Simulation summary

ωB97M-V//r²SCAN+rVV10 run on H2(ads) on dehydrated amorphous SiO2, 1.4 free OH per 100 Å², strained Si exposed, intact molecule, surface coverage 0.69 nm^-2 (remark: the same calculation in r2SCAN+rVV10 missed its lab check; one small patch, and a learned potential made the glass; the surface is metastable, as it has a lower form) finished: adsorption energy, defined as E(adsorbate/surface) − E(surface) − E(free adsorbate) = -0.12 eV
transition-state theory on HSE06-D3(BJ)//r²SCAN+rVV10 run on mono-H-terminated Si(111), one H per top-layer Si, etch step (*Si)3SiH + H2O(g) → (*Si)3Si(OH) + H2(g) (H2O replacing H), 1.15 nm² supercell (remark: r2SCAN+rVV10 missed its lab check on barriers) finished: log10 of the rate per vacant site in s⁻¹ for barrier crossing from the gas phase, 1 Torr and 25 °C = -21.2, log10 of the rate per vacant site in s⁻¹ for barrier crossing from the gas phase, 1 Torr and 250 °C = -11.0, log10 of the rate per vacant site in s⁻¹ for barrier crossing from the gas phase, 1 Torr and 600 °C = -5.4, log10 of the rate coefficient in s⁻¹ for crossing the activation barrier from the adsorbed state, 25 °C = -14.8
r²SCAN run on monoclinic zirconium oxide [P2_1/c, monoclinic], substitutional Ir impurity at the Zr site (Ir_Zr) (remark: this charge state isn't settled) finished: Q_Bader(Ir), q = +1 = 2.07 e
a collision-limit estimate on PBE0-D3(BJ) run on gas-phase reaction LaCp3(NHMe2) → LaCp3 + HNMe2 (remark: not checked against measurements) finished: upper limit of log10 k∞ (k∞ in s⁻¹) at 200 °C = 9.7, upper limit of log10 k∞ (k∞ in s⁻¹) at 300 °C = 11.2, upper limit of log10 k∞ (k∞ in s⁻¹) at 400 °C = 12.2
r²SCAN run on monoclinic HfZrO4 (HZO) [Pc, monoclinic], F interstitial migration, an ordered alloy, path: the lowest for long-range travel along one line, charge -1 (remark: a rival form or path lies close; not checked against measurements) finished: diffusion barrier at -1.5% volume change under isotropic (hydrostatic) strain = 0.842 eV, diffusion barrier at +1.5% volume change under isotropic (hydrostatic) strain = 0.847 eV, diffusion barrier at -2% equibiaxial strain in the (001) plane = 0.673 eV, diffusion barrier at +2% equibiaxial strain in the (001) plane = 1.019 eV, diffusion barrier under uniaxial [100] loading, strain -1% = 0.836 eV, diffusion barrier under uniaxial [100] loading, strain +1% = 0.863 eV
optB88-vdW//rev-vdW-DF2 run on CH2CHC adsorbed on Ru(10-15) (remark: the same calculation in rev-vdW-DF2 missed its lab check) finished: E_form using CH4 gas and H2 gas as references = 1.85 eV
GGA-PBEsol run on perovskite SrTiO3 with 7 Ba for Sr in 8 formula units, one quasi-random cell, stress-free, space group R3m, pseudocubic axes a ≤ b ≤ c, single domain at 0 K and fixed strain (remark: the same calculation in r2SCAN+rVV10 missed its lab check; the cell is polar, so this may be a frozen ferroelectric's response; omits the quantum motion that keeps real SrTiO3 non-polar) finished: isotropic average of the static dielectric tensor = 65.2, static εr (E ∥ a) = 65.2, static permittivity εb = 65.2, εc(0) = 65.2
r²SCAN run on cubic Ru3Sn7 [Im-3m, cubic], cell and coordinates from the r²SCAN meta-GGA finished: G/A (ballistic) across (001) = 0.294 ×10¹⁵ S/m², G/A (ballistic) across (110) = 0.289 ×10¹⁵ S/m², G/A (ballistic) across (111) = 0.291 ×10¹⁵ S/m²
r²SCAN+rVV10 run on model Ru native oxide: disordered RuO2 overlayer on Ru(0001), 3.8 OH per nm², reaction MoOCl4 → MoCl4* + O*, surface cell area 1.57 nm² (remark: one patch of a glass that a learned potential made; the reference surface relaxed to a lower form; the surface rearranged as it relaxed) finished: Bader charge on the reacting Ru atom in the transition state = 1.52 e, Bader charge on the reacting Mo atom in the transition state = 2.22 e, Bader charge on the reacting O atom in the transition state = -0.78 e
ωB97M-V/SMD//B3LYP-D4 run on aqueous oxidation of the Si-C bond of Si(OSiH3)3-CH3 (a cluster model of a low-k organosilicate) by peracetic acid, stepwise oxidation mechanism, 3 additional explicit waters, etchant concentration 1 mol/L (remark: this method missed its lab check) finished: Gibbs free energy of association of the separated reactants into the reactant complex at 25 °C = 25.4 kJ mol⁻¹, Gibbs free energy of the intermediate (adduct) relative to the separated reactants at 25 °C = 93.9 kJ mol⁻¹, product-complex free energy at 25 °C, referenced to the free reactants = -311.1 kJ mol⁻¹
LAK on r²SCAN geometries run on amorphous In-Ga-Zn oxide (In:Ga:Zn = 1:1:4), In atom (neighbours O at 2.06, 2.06, 2.07, 2.08 and 2.58 Å; nearest metal Zn at 3.00 Å; 3.68 Å from the defect) at an O vacancy holding two H (charge +1; as two H on metals; the missing O was bonded to 1 In and 3 Zn; nearest metals Zn at 1.8 Å, Zn at 1.9 Å, Zn at 2.1 Å, In at 2.6 Å and Ga at 3.2 Å) (remark: a learned potential made the glass; the isotropic part lacks core polarization; this form is never the stable one in HSE06) finished: Fermi contact term for ¹¹⁵In = -32.4 MHz, smallest-magnitude principal value of the ¹¹⁵In hyperfine tensor = -30.0 MHz, middle eigenvalue of the In-115 hyperfine matrix (ordered by magnitude) = -33.3 MHz, largest-magnitude eigenvalue of the In-115 hyperfine matrix = -34.1 MHz
transition-state theory on HSE06-D3(BJ)//r²SCAN+rVV10 run on amorphous Al2O3 with 7.2×10¹⁴ OH/cm², reaction MoCl5 → MoCl4* + Cl* at a full inhibitor layer of pivalic acid (bound by tBuCOOH + OH* → C5H9O2* + H2O; 3.6 per nm²), less one molecule per cell,, 1.11 nm² supercell, gas pressure 10 Pa (remark: not checked against measurements; from a constrained structure, not a true saddle; one patch of a glass that a learned potential made; the constraint may raise the top; the slab has a lower form; with estimated vibrations) finished: Arrhenius parameter Ea for the rate constant from the adsorbed state at 400 °C = 0.75 eV, common logarithm of the forward reaction rate coefficient (per second, from the adsorbed state) at 400 °C = 4.7, log10 of the reaction probability at 400 °C = -5.8